DFT results

compound, case, theory, d_min(As–O) [angstrom]
gaseous As(OH)3⁻, "doublet, in loosely held pieces, anion of: trihydroxyarsine", ωB97X-D3(BJ), 1.691